OH-terminated amorphous SiO2 (4.1 OH nm⁻²), MoOCl4 adsorbed on a full inhibitor layer of acetic acid (bound by AcOH + OH* → C2H3O2* + H2O; 3.4 per nm²), less one molecule per cell,, surface cell area 1.45 nm², p = 10 Pa
functional: transition-state theory on rev-vdW-DF2//r2SCAN+rVV10
remark: not checked against measurements; one patch of a glass that a learned potential made; the slab has a lower form; with estimated vibrations
log10 θeq of the intact molecule at 400 °C, neglecting reactions: -7.4

TiN (100), bare, MoCl5 adsorbed on a full inhibitor layer of butyltrihydroxysilane (bound by Si(nBu)(OH)3 → SiC4H11O3* + ½ H2; 5.6 per nm²), less one molecule per cell,, surface cell area 1.78 nm², p = 10 Pa
functional: transition-state theory on r2SCAN+rVV10
remark: not checked against measurements; the adsorbed precursor is ionized, so this holds only at about one per cell; with estimated vibrations
log10 θeq of the intact molecule at 400 °C, neglecting reactions: -2.1

bare W(110) surface, MoCl5 adsorbed on a full inhibitor layer of diethyl disulfide (bound by Et2S2 → 2 C2H5S*; 2.7 per nm²), surface cell area 1.48 nm², p = 10 Pa
functional: transition-state theory on rev-vdW-DF2//r2SCAN+rVV10
remark: not checked against measurements; the inhibitors move aside, over an unknown barrier; with estimated vibrations
log10 θeq of the intact molecule at 400 °C, neglecting reactions: 0.0

amorphous Si3N4 with 4.3 NH2 and 4.3 NH per nm², tricarbonyl(trimethylenemethane)ruthenium adsorbed on a full inhibitor layer of benzotriazole (bound by benzotriazole + NH2* → C6H4N3* + NH3; 3.4 per nm²), 1.16 nm² cell, gas at 10 Pa
functional: transition-state theory on rev-vdW-DF2//r2SCAN+rVV10
remark: not checked against measurements; one patch of a glass that a learned potential made; the slab has a lower form; with estimated vibrations
log10 θeq of the intact molecule at 250 °C, neglecting reactions: -9.5

OH-terminated amorphous HfO2 (6.7 OH nm⁻²), methanethiol adsorbed, surface cell area 1.19 nm², p = 10 Pa
functional: transition-state theory on r2SCAN+rVV10
remark: not checked against measurements; one patch of a glass that a learned potential made
log10 θeq of the intact molecule at 250 °C, neglecting reactions: -4.7